optB88-vdW//PBE0-D3(BJ) gives the gas-phase reaction Ru(CH2CHCH2)2(cod) → Ru(CH2CHCH2)2 + cod (cod: 1,5-cyclooctadiene) (remark: not checked against measurements; a ground state's spin is unsure) a reaction enthalpy at 298 K of 235.9 kJ/mol.